Simulation summary

| Crystal | Space group | Functional | Result | experiment |
|---|---|---|---|---|
| CsNd2Br7 | Cmc21 | DFT (r2SCAN) | density 4.35 g/cc; energy relative to competing phases 16 meV per atom | - |
| GaAl3S6 | P1 | DFT (r2SCAN) | density 2.60 g/cc; energy relative to competing phases 5 meV per atom; energy of cohesion 4.27 eV/atom | - |
| RuGaAl | Fdd2 | DFT (r2SCAN) | density 7.93 g/cc; energy relative to competing phases -15 meV per atom; energy of cohesion 4.86 eV/atom | - |
| Sr3DyO4 | C2/m | r²SCAN+rVV10 | density 6.42 g/cc; energy relative to competing phases 85 meV per atom; density of states at the Fermi level 0.19 per eV per atom | - |
| ZnGaAsS | R3m | DFT (r2SCAN) | density 4.73 g/cc; energy relative to competing phases 40 meV per atom; energy of cohesion 3.21 eV/atom | - |
| barium diiodide (BaI2) | Fm-3m | DFT (r2SCAN) | density 4.50 g/cc; energy relative to competing phases 10 meV per atom; energy of cohesion 3.59 eV/atom | BaI2 (Pnma): density 5.15 g/cm³ (printed as specific gravity), cohesive energy 236.3 kcal/mol, or 3.416 eV per atom |
| CaScAlSi2 | Pnma | DFT (r2SCAN) | density 2.90 g/cc; energy relative to competing phases 71 meV per atom; energy of cohesion 4.36 eV/atom; density of states at the Fermi level 0.27 per eV per atom | - |
| zinc-blende cadmium monosulfide | - | DFT (r2SCAN) | density 4.73 g/cc; energy relative to competing phases -414 meV per atom; energy of cohesion 2.82 eV/atom | density 4.82 g/cm³ (cubic); CdS (P63mc): cohesive energy 538 kJ/mol (heats of formation) |